DFT results

| Formula | Case | Functional | Result |
|---|---|---|---|
| ZrO2:Y (Pca2₁, 6.25% cation-site substitution, 1.56% of O sites vacant for charge balance) | +2% biaxial strain relative to the polar phase's (001) plane, lowest-energy orientation for this phase, one Zr30Y2O63 SQS cell | r²SCAN+rVV10 | average Bader charge per Y atom 2.24 e; average Bader charge per Zr atom 2.69 e; average Bader charge per O atom -1.35 e |
| P21/c monoclinic phase of Hf0.5Zr0.5O2 with Y dopants at 6.25% of cation sites and charge-neutralizing O vacancies at 1.56% of sites | +3% biaxial strain relative to the polar phase's (111) plane, lowest-energy orientation for this phase, one Hf15Zr15Y2O63 SQS cell | r²SCAN+rVV10 | average Bader charge per Y atom 2.24 e; average Bader charge per Hf atom 2.72 e; average Bader charge per Zr atom 2.68 e; average Bader charge per O atom -1.35 e |
| P21/c monoclinic phase of HfO2 with Y dopants at 6.25% of cation sites and charge-neutralizing O vacancies at 1.56% of sites | -2% biaxial strain relative to the polar phase's (001) plane, lowest-energy orientation for this phase, one Hf30Y2O63 SQS cell | r²SCAN+rVV10 | average Bader charge per Y atom 2.22 e; average Bader charge per Hf atom 2.71 e; average Bader charge per O atom -1.36 e |
| monoclinic (P21/c) ZrO2 with Y on 12.5% of the cation sites and compensating vacancies on 3.12% of the O sites, with the dopants filling adjacent cation planes in turn, normal to the polar phase's a axis | relaxed lattice, Zr28Y4O62 simulation cell | r²SCAN+rVV10 | average Bader charge per Y atom 2.23 e; average Bader charge per Zr atom 2.67 e; average Bader charge per O atom -1.35 e |